Simulation summary

Compound	System	Theory	Displacement of Hf from the lattice site [Å]
zinc-blende InAs	Hf_In, net charge +1 e	r²SCAN	0.01